Simulation summary

Q: What does PBE0-D3(BJ)//ωB97X-D3(BJ) give for the dissociative attachment process e + IrHF → F⁻ + IrH in the gas phase (remark: not checked against measurements; a ground state's spin is unsure)?
A: The thermochemical threshold energy at 0 K is 0.62 eV.

Q: What does CCSD(T)//ωB97X-D3(BJ) give for the gas-phase dissociative ionization e⁻ + CHFCl → CHF + Cl⁺ + 2 e⁻ (remark: not checked against measurements)?
A: The thermochemical threshold energy at 0 K is 16.26 eV.

Task: estimate the ωB97M-V//ωB97X-D3(BJ) result for the gas-phase dissociative ionization e⁻ + BMe(NH3) → BMe + NH3⁺ + 2 e⁻ (remark: not checked against measurements).
Answer: thermochemical threshold energy at 0 K 10.42 eV

Task: estimate the ωB97M-V//ωB97X-D3(BJ) result for the gas-phase dipolar dissociation e⁻ + IrH(CO)4 → IrH(CO)3⁻ + CO⁺ + e⁻ (remark: not checked against measurements).
Answer: thermochemical threshold energy at 0 K 14.02 eV

Task: estimate the r2SCAN-D4//ωB97X-D3(BJ) result for the gas-phase dissociative ionization e⁻ + CoCp(NH3) → Co(NH3)⁺ + Cp + 2 e⁻ (remark: not checked against measurements).
Answer: thermochemical threshold energy at 0 K 9.71 eV

Q: What does B2GP-PLYP-D3(BJ)//ωB97X-D3(BJ) give for the dissociative attachment process e + Co(O)H2 → O⁻ + CoH2 in the gas phase (remark: not checked against measurements; the double hybrid and the other functionals disagree; spin-contaminated; a species has a lower, rearranged form; the neutral has a lower form)?
A: The thermochemical threshold energy at 0 K is 0.54 eV.

Q: What does B2GP-PLYP-D3(BJ)//ωB97X-D3(BJ) give for the gas-phase ion-pair formation e⁻ + BCl(NMe3) → BCl⁻ + NMe3⁺ + e⁻ (remark: not checked against measurements)?
A: The thermochemical threshold energy at 0 K is 8.32 eV.

Q: What does ωB97M-V//ωB97X-D3(BJ) give for the CO⁺ + MoBr(CO)2 + 2e⁻ fragmentation channel of gas-phase MoBr(CO)3 under electron impact (remark: not checked against measurements; a ground state's spin is unsure)?
A: The thermochemical threshold energy at 0 K is 15.89 eV.

Q: What does r2SCAN-D4//ωB97X-D3(BJ) give for the gas-phase dissociative electron attachment e⁻ + CH2OH → CH2⁻ + OH (parent molecule: hydroxymethyl radical) (remark: not checked against measurements)?
A: The thermochemical threshold energy at 0 K is 3.85 eV.

Task: estimate the CCSD(T)//ωB97X-D3(BJ) result for the gas-phase ion-pair formation e⁻ + ReO3(OMe) → ReO3⁻ + OCH3⁺ (rearranged) + e⁻ (remark: not checked against measurements; some of this molecule's thresholds have a large triples correction).
Answer: thermochemical threshold energy at 0 K 7.84 eV

Q: What does B2GP-PLYP-D3(BJ)//ωB97X-D3(BJ) give for the gas-phase dissociative electron attachment e⁻ + SnMe3(NHtBu) → SnMe3 + NHtBu⁻ (remark: not checked against measurements)?
A: The thermochemical threshold energy at 0 K is 2.36 eV.

Q: What does CCSD(T)//ωB97X-D3(BJ) give for the SiH3⁺ + Ir(CO)3 + 2e⁻ fragmentation channel of gas-phase Ir(SiH3)(CO)3 under electron impact (remark: not checked against measurements)?
A: The thermochemical threshold energy at 0 K is 11.29 eV.

Task: estimate the PBE0-D3(BJ)//ωB97X-D3(BJ) result for the gas-phase electron-impact dissociative ionization e + SnF3(OH) → SnF2(OH)⁺ + F + 2e (remark: not checked against measurements).
Answer: thermochemical threshold energy at 0 K 13.86 eV

Task: estimate the CCSD(T)//ωB97X-D3(BJ) result for the reaction IrOF3(g) + e⁻ → IrF3⁺(g) + O⁻(g) + e⁻ (remark: not checked against measurements; some of this molecule's thresholds have a large triples correction; includes a large, rough spin-orbit shift; a ground state's spin is unsure).
Answer: thermochemical threshold energy at 0 K 13.56 eV

Q: What does r2SCAN-D4//ωB97X-D3(BJ) give for the gas-phase dissociative ionization e⁻ + Si(iPr)3 → Si(iPr)2⁺ + iPr + 2 e⁻ (remark: not checked against measurements)?
A: The thermochemical threshold energy at 0 K is 9.39 eV.

Q: What does CCSD(T)//ωB97X-D3(BJ) give for the gas-phase DEA pathway of VO(OH)3 with VO(OH)2⁻ as the ionic fragment and OH as the neutral fragment (remark: not checked against measurements; some of this molecule's thresholds have a large triples correction)?
A: The thermochemical threshold energy at 0 K is 3.11 eV.

Task: estimate the CCSD(T)//ωB97X-D3(BJ) result for the gas-phase dissociative electron attachment e⁻ + WO(NMe2) → W(NMe2) + O⁻ (remark: not checked against measurements).
Answer: thermochemical threshold energy at 0 K 5.89 eV

Q: What does PBE0-D3(BJ)//ωB97X-D3(BJ) give for the gas-phase dissociative electron attachment e⁻ + IrF2Cl2 → IrF2Cl⁻ + Cl (remark: not checked against measurements; a ground state's spin is unsure)?
A: The thermochemical threshold energy at 0 K is -0.31 eV.

Q: What does PBE0-D3(BJ)//ωB97X-D3(BJ) give for the gas-phase ion-pair formation e⁻ + InF3(NHMe2) → InF3⁻ + HNMe2⁺ + e⁻ (remark: not checked against measurements)?
A: The thermochemical threshold energy at 0 K is 7.17 eV.

Q: What does ωB97M-V//ωB97X-D3(BJ) give for the gas-phase reaction of La(OH) with a free electron to produce La and the OH⁻ anion (remark: not checked against measurements; an atom's spin-orbit lowering may be too small)?
A: The thermochemical threshold energy at 0 K is 3.69 eV.

Q: What does PBE0-D3(BJ)//ωB97X-D3(BJ) give for the gas-phase dissociative ionization e⁻ + GeCl3(NEtMe) → GeCl2(NEtMe) + Cl⁺ + 2 e⁻ (remark: not checked against measurements)?
A: The thermochemical threshold energy at 0 K is 16.66 eV.

Task: estimate the PBE0-D3(BJ)//ωB97X-D3(BJ) result for the gas-phase dissociative electron attachment e⁻ + Ta(tBu)F4 → TaF4 + tBu⁻ (remark: not checked against measurements).
Answer: thermochemical threshold energy at 0 K 2.75 eV

Task: estimate the r2SCAN-D4//ωB97X-D3(BJ) result for the dissociative attachment process e + AlI2 → I⁻ + AlI in the gas phase (remark: not checked against measurements).
Answer: thermochemical threshold energy at 0 K -1.01 eV

Task: estimate the PBE0-D3(BJ)//ωB97X-D3(BJ) result for the gas-phase dissociative ionization e⁻ + AlMe(O2CH) → AlMe + O2CH⁺ (rearranged) + 2 e⁻ (remark: not checked against measurements).
Answer: thermochemical threshold energy at 0 K 11.82 eV

Task: estimate the ωB97M-V//ωB97X-D3(BJ) result for the gas-phase dissociative electron attachment e⁻ + GeMe3(NHMe) → GeMe2(NHMe)⁻ + CH3 (remark: not checked against measurements).
Answer: thermochemical threshold energy at 0 K 2.04 eV

Task: estimate the CCSD(T)//ωB97X-D3(BJ) result for the reaction InCl2(NH2)(g) + e⁻ → InCl(NH2)⁻(g) + Cl(g) (remark: not checked against measurements).
Answer: thermochemical threshold energy at 0 K 1.23 eV

Task: estimate the PBE0-D3(BJ)//ωB97X-D3(BJ) result for the gas-phase ion-pair formation e⁻ + SiCpMe2 → SiCpMe⁺ + CH3⁻ + e⁻ (remark: not checked against measurements).
Answer: thermochemical threshold energy at 0 K 9.22 eV

Task: estimate the PBE0-D3(BJ)//ωB97X-D3(BJ) result for the gas-phase ion-pair process e⁻ + RuH(PF3)3 → RuH(PF3)2⁺ + PF3⁻ + e⁻ (remark: not checked against measurements).
Answer: thermochemical threshold energy at 0 K 9.09 eV

Q: What does ωB97M-V//ωB97X-D3(BJ) give for the reaction GaH(PH3)(g) + e⁻ → Ga(PH3)⁻(g) + H(g) (remark: not checked against measurements)?
A: The thermochemical threshold energy at 0 K is 2.61 eV.

Q: What does B2GP-PLYP-D3(BJ)//ωB97X-D3(BJ) give for the gas-phase dissociative ionization e⁻ + InMe(OH) → InMe + OH⁺ + 2 e⁻ (remark: not checked against measurements)?
A: The thermochemical threshold energy at 0 K is 15.34 eV.

Q: What does ωB97M-V//ωB97X-D3(BJ) give for the gas-phase dissociative ionization e⁻ + Si2H3 → SiH2Si + H⁺ + 2 e⁻ (parent molecule: disilenyl radical) (remark: not checked against measurements)?
A: The thermochemical threshold energy at 0 K is 16.22 eV.

Task: estimate the PBE0-D3(BJ)//ωB97X-D3(BJ) result for the gas-phase DEA pathway of ReO(OH) with ReO⁻ as the ionic fragment and OH as the neutral fragment (remark: not checked against measurements).
Answer: thermochemical threshold energy at 0 K 3.44 eV